DFT results

- ordered Ta1.25Nb0.75C (Cm, No. 8), neutral vacant niobium site (Va_Nb) (site 1 of 3), periodic cell with 36 atoms: DFT (r2SCAN) average DOS within approximately ±0.4 eV of the Fermi level 0.369 states/eV per atom
- 9R-BaRuO3, substitutional cobalt impurity at the ruthenium site (Co_Ru) (site 1 of 2), with 16.7% cobalt: DFT-PBEsol average DOS within approximately ±0.4 eV of the Fermi level 0.517 states/eV per atom, degree of spin polarisation around EF 4.58 %, net spin magnetization integrated over the cell 2.331 Bohr magnetons, maximum spin magnetic moment on a single atom 0.790 Bohr magnetons
- Zr2TiCN2 (P3m1), Mo substituting for Zr (next to 3 C and 3 N), 25% Mo: DFT-PBEsol average DOS within approximately ±0.4 eV of the Fermi level 0.371 states/eV per atom
- Ti5MnPt6 intermetallic (Immm, No. 71): DFT (r2SCAN) average DOS within approximately ±0.4 eV of the Fermi level 0.729 states/eV per atom, degree of spin polarisation around EF 1.36 %, maximum spin magnetic moment on a single atom 4.017 Bohr magnetons